Computed values

crystal  symmetry  case  theory  result
AlC  R-3m  -  r2SCAN+rVV10  volume 11 Å³ per atom
trigonal Al2Na26P6Te7  P-3, #147  -  diffusion Monte Carlo on cohesion (with LDA's fixed nodes)  cohesive energy by diffusion Monte Carlo 2.56 eV per atom
monoclinic MnCoNaRbSe3  P21/m, #11  -  r2SCAN  largest atomic moment 4.13 μB; magnetisation 0.00 T; lead of parallel spins over the best other order -183 meV per magnetic atom
BeSn2N2  P-4m2  -  r2SCAN+rVV10  volume 14 Å³ per atom
tetragonal magnesium selenide  P42/mnm, #136  -  DD-RSH-CAM with spin-orbit coupling  calculated excess of the least direct gap over the band gap by DD-RSH-CAM 0.00 eV
Cs8AuTl3In5Ga3  R-3  -  DD-r2SCANH with spin-orbit coupling  calculated band gap 0.9 eV
MgTeO4  P21/c  -  r2SCAN+rVV10  net moment 0.0 μB per atom
tetragonal Sn2PdNb2  I4/mmm, #139  -  r2SCAN  volume 19 Å³ per atom
tetragonal scandium oxybromide  P4/nmm, #129  -  r2SCAN+D4  net moment 0.0 μB per atom
orthorhombic SnAlN  Pmn21, #31  -  r2SCAN+rVV10  density 5.64 g/cm³; cohesive energy 4.94 eV/atom; states at Fermi level 0.177 per eV per atom
tetragonal Pd3Co2  I4/mmm, #139  -  r2SCAN  density 10.74 g/cm³; energy above competing phases 35 meV/atom; cohesive energy 4.34 eV/atom; states at Fermi level 0.80 per eV per atom
orthorhombic MnGe2  Pmmm, #47  -  r2SCAN  volume 16 Å³ per atom
Nb2MoO6  P21/c  -  r2SCAN  volume 12 Å³ per atom
tetragonal FeMgSc2  I4/mmm, #139  double counting: fixed, bands: r2scan, kelvin: 600  r2SCAN+DMFT at 600 K with a fixed double counting, paramagnetic  paramagnet's gap by DMFT 0.0 eV; mass enhancement by DMFT 1.20; electronic heat capacity coefficient γ by DMFT, per formula unit 11.3 mJ/(mol K²); paramagnet's largest lasting local moment along one axis by DMFT 0.50 μB; largest instantaneous local moment along one axis by DMFT 1.75 μB
tetragonal Nb12CrO10  P4/mmm, #123  -  r2SCAN  density 7.40 g/cm³; cohesive energy 6.63 eV/atom; states at Fermi level 0.332 per eV per atom
tetragonal Ni2MgCuO4  I4/mmm, #139  -  r2SCAN+U  volume 9 Å³ per atom